Calculated properties

LAK on r2SCAN geometries gives an O atom (neighbours Ga at 1.90 Å (which has 4 O), Zn at 1.96 Å (3 O), Zn at 2.03 Å (5 O), Zn at 2.07 Å (3 O); 2.93 Å from the defect) at an O vacancy (charge 0; the missing O was bonded to 1 Ga and 3 Zn; nearest metals Ga at 1.6 Å, Zn at 1.6 Å, Zn at 1.9 Å, Zn at 2.5 Å and Zn at 3.3 Å) in amorphous In-Ga-Zn-O (In:Ga:Zn = 1:3:6) (remark: such values missed their lab check; a learned potential made the glass) a nuclear quadrupole coupling constant C_Q of ¹⁷O of 2.99 MHz and an electric field gradient asymmetry parameter of 0.76.
transition-state theory on optB88-vdW//r2SCAN+rVV10 predicts that the reaction [C6H4N3]* + Ru(EtCp)2 → EtCp* + [C6H4N3]Ru(EtCp)* (Ru(EtCp)2 = bis(ethylcyclopentadienyl)ruthenium) at a full inhibitor layer of benzotriazole (bound by benzotriazole → C6H4N3* + ½ H2; 5.0 per nm²) on pristine TiN(100) (1.78 nm² cell, gas at 10 Pa) (remark: not checked against measurements; a surface atom is drawn up, over an unknown barrier; from a constrained structure, not a true saddle; its electronic state is in doubt; the final products' energy is unknown; with estimated vibrations) has a log10 of the net turnover frequency in s⁻¹ at 150 °C, neglecting competing reactions of -141.4, a log10 of the net turnover frequency in s⁻¹ at 250 °C, neglecting competing reactions of -114.6 and a log10 of the net turnover frequency in s⁻¹ at 350 °C, neglecting competing reactions of -96.3.